Calculated properties

Calculations on an individual Ni adatom at the Mg(0001) B-step with triangular microfacets with transition-state theory on PBEsol with r²SCAN+rVV10's prefactor (remark: the same calculation in r2SCAN+rVV10 missed its lab check on barriers; the adatom is metastable, as it's lower once it enters or rearranges the surface; only a scale, as the barrier is under 3 kT) yield a rate per path of hopping on the terrace (250 °C) of 1.7e+11 s⁻¹ and a rate per path of hopping on the terrace (400 °C) of 3.1e+11 s⁻¹.
Calculations on gaseous RuEt(CO)2 (name: dicarbonyl(ethyl)ruthenium) with G0W0@ωB97X-D3(BJ)//ωB97X-D3(BJ) (remark: not checked against measurements) yield a binding energy of occupied level 1 (counted from the highest, with levels of like energy grouped) of 8.4 eV, a binding energy of occupied level 2 (counted from the highest, with levels of like energy grouped) of 8.7 eV, a binding energy of occupied level 3 (counted from the highest, with levels of like energy grouped) of 8.8 eV, a binding energy of occupied level 4 (counted from the highest, with levels of like energy grouped) of 8.8 eV, a binding energy of occupied level 5 (counted from the highest, with levels of like energy grouped) of 9.1 eV and a binding energy of occupied level 6 (counted from the highest, with levels of like energy grouped) of 9.2 eV.
Calculations on a Zn atom (neighbours O at 1.87, 1.94 and 1.95 Å; nearest metal Zn at 2.79 Å; 2.41 Å from the defect) at an O vacancy (charge +2; the missing O was bonded to 4 Zn; nearest metals Zn at 2.1 Å, Zn at 2.4 Å, Zn at 2.5 Å, Zn at 2.5 Å and Zn at 3.0 Å) in a-GaZnO (Ga:Zn = 1:5) with r2SCAN meta-GGA (remark: not checked against measurements; a learned potential made the glass; without the cell's charged background, about 0.2 eV higher per unit of positive charge; with the core hole its sign may differ) yield an initial-state Zn 1s binding-energy shift (relative to its element's mean in the defect-free film) of 1.32 eV and an initial-state Zn 1s binding-energy shift (relative to the same atom without the defect) of 1.24 eV.
Calculations on a surface Hf atom (bonded to 6 O, and to O of the adsorbate; 1.1 Å below the adsorbate-free surface's top heavy atom) beside adsorbed atomic O on (001)-oriented monoclinic HfO2 after surface hydroxylation (7.6 × 10¹⁴ OH/cm² in bridging sites) (areal coverage of 0.95 per square nanometer) with HSE06 ΔSCF on r²SCAN+rVV10 geometries (remark: its lab check passed, but had no case like this; less sure for a transition metal in a compound) yield a core-level Hf 4f7/2 binding-energy shift (relative to the substrate's own line) of 0.14 eV.
Calculations on the aqueous conversion of [Fe(C2H3O2)2(H2O)4] (octahedral, quintet, ligand bound by 2 carboxyl O) to [Fe(C2H3O2)2(H2O)3] (octahedral, quintet, ligand bound by 3 carboxyl O) (balanced by liquid water; ligand, in any protonation state: acetate) with PBE0-D3(BJ)/SMD//B3LYP-D4 with no outer waters (remark: not checked against measurements) yield a standard Gibbs energy change at 25 °C of -1.4 kJ/mol.
With r²SCAN on HSE06 geometries, we obtain for N on O's site next to Sr on La's site in hexagonal La2O3 (P-3m1) (charge +3, spin 1/2, on the O site with 4 La at a mean 2.39 Å, about C1 symmetry, nucleus: La with 6 O at 2.34 to 2.64 Å and 1 N at 3.29 Å, 3.29 Å from the atom with the most spin) a net spin on the atom (in its Voronoi cell) of 0.004 electrons.
With ωB97M-V//ωB97X-D3(BJ), we obtain for gaseous MnCp(CO)2(CNMe) (name: dicarbonyl(cyclopentadienyl)(methyl isocyanide)manganese) a Mn 3d share of the orbital emptied by vertical ionization of 71 %, a C 2p share of the orbital emptied by vertical ionization of 14 %, a N 2p share of the orbital emptied by vertical ionization of 7 %, a O 2p share of the orbital emptied by vertical ionization of 5 % and a root-mean-square radius of the orbital emptied by vertical ionization of 1.6 Å.
Calculations on a C3≡Si• dangling bond near the SiO2/4H-SiC(1-100) interface (0.2 Å into the 4H-SiC from interface 1, total charge 0, reaction: Si• + HF → Si-F + H) with HISS (remark: one path at one site in one model; the released atom ends up bonded, not free; a higher saddle may be missing; the products have a lower arrangement; not checked against measurements) yield a reverse barrier of 0.86 eV.
Calculations on a Zn atom (bonded to 4 O at 1.87 to 2.20 Å) in amorphous Ga-Zn oxide (Ga:Zn = 1:2) (defect-free, quenched sample 6) with HSE06 on r²SCAN geometries (remark: such values missed their lab check; a learned potential made the glass; the sign means little, as η is near 1) yield a quadrupole coupling C_Q of ⁶⁷Zn of -42.4 MHz.
Calculations on a Cl atom (bonded to Hf, and to 3 Ta of the surface; one of 2 alike) of intact adsorbed HfCl4 on clean Ta(110) (areal coverage of 0.81 per square nanometer) with PBEsol ΔSCF on r²SCAN+rVV10 geometries (remark: not checked against measurements; partly dissociated, with a bond stretched by over 18%) yield a core-level Cl 2p3/2 binding-energy shift (relative to Cl bonded to Hf in gaseous HfCl4, after adding the adsorbate-free surface's work function) of -1.31 eV.
Calculations on the etch step (*O)2SiF2 + HCl(g) → (*O)SiClF2 + *OH (HCl breaking the Si-O back bond; once the site has reacted with 1 HF) on a-SiO2 (4.1 F/nm²) (reacting Si: initial d(Si-F) = 1.56, 1.57 Å, d(Si-O) = 1.60, 1.60 Å, 1.60 Å bond broken, 1.45 nm² supercell) with transition-state theory on HSE06-D3(BJ)//r²SCAN+rVV10 with a CCSD(T) cluster correction (remark: r2SCAN+rVV10 missed its lab check on barriers; one patch of a glass that a learned potential made; one site of one small amorphous model; the surface is metastable, as it has a lower form) yield a log10 of the rate of crossing the barrier in s⁻¹ (from the gas at 1 Torr, per free site, 25 °C) of -21.0, a log10 of the rate of crossing the barrier in s⁻¹ (from the gas at 1 Torr, per free site, 250 °C) of -11.1, a log10 of the rate of crossing the barrier in s⁻¹ (from the gas at 1 Torr, per free site, 600 °C) of -5.7, a log10 of the rate constant of crossing the barrier in s⁻¹ (from the adsorbed state, 25 °C) of -15.8 and a log10 of the rate constant of crossing the barrier in s⁻¹ (from the adsorbed state, 250 °C) of -4.4.
With r2SCAN meta-GGA, we obtain for Si diffusion via vacancies in cubic RuTi (Pm-3m) (substitutional on the Ru site, paired with V_Ru) (remark: this method missed its lab check; a structure wasn't relaxed in its final electronic state; an upper bound) an activation energy of diffusion at a fixed vacancy concentration of 3.82 eV.
With r²SCAN+rVV10, we obtain for a gain peak (mostly the rock of CH3 bonded to N; the higher in wavenumber of 2 such) in the infrared difference spectrum (after less before, reacting groups only, field normal to the surface, 20 cm-1 line width) of the step Ti(NMe2)4 → Ti(NMe2)3* + NMe2* on clean Ru(0001) (simulation cell of 1.0 nm²) (remark: such values missed their lab check in r2SCAN+rVV10; the product may have lower forms) a harmonic wavenumber of 1265 cm-1.
Calculations on the gas-phase ion-pair formation e⁻ + CrCp(CO)2(NO) → CrCp(CO)2⁺ + NO⁻ + e⁻ with PBE0-D3(BJ)//ωB97X-D3(BJ) (remark: not checked against measurements; the double hybrid and the other functionals disagree) yield a thermochemical threshold energy at 0 K of 8.78 eV.
With RPBE on rescaled r²SCAN geometries, we obtain for a substrate-free layer, 0.47 nm thick, parallel to the (112) plane of tetragonal Al3Hf (I4/mmm) (D0₂₂ structure, 2 atomic layers, 300 K, current along [1-10]) (remark: not checked against measurements) a ballistic conductance per width (Fermi level shifted by -0.2 eV) of 3.62 G₀/nm, a ballistic conductance per width (Fermi level shifted by -0.1 eV) of 2.87 G₀/nm, a ballistic conductance per width (Fermi level shifted by +0.1 eV) of 2.45 G₀/nm and a ballistic conductance per width (Fermi level shifted by +0.2 eV) of 2.55 G₀/nm.
Calculations on the breaking of the Si-Ge bond in a cluster model of SiGe, Si(GeH3)(OH)2-GeH3, on reaction with OH⁻ in the aqueous phase (associative pathway, 6 additional explicit waters, etchant concentration 1 mol/L) with ωB97M-V/SMD//B3LYP-D4 (remark: this method missed its lab check) yield a Gibbs energy of the product complex relative to the separated reactants (25 °C) of -114.9 kJ/mol.